DFT results

Ni/1T-HfSe2 monolayer (single adatom) was studied in r2SCAN+rVV10, where its dTS(ad–Se), shortest, lowest-barrier hop equals 2.20 Å, its vertical distance above the clean surface's outermost atom at the saddle of the minimum-barrier hop equals 0.20 Å, its Bader partial charge at the lowest-barrier hop's transition state equals 0.02 e and its absolute Hirshfeld spin moment of the adatom at the saddle point of the easiest hop equals 0.00 Bohr magnetons.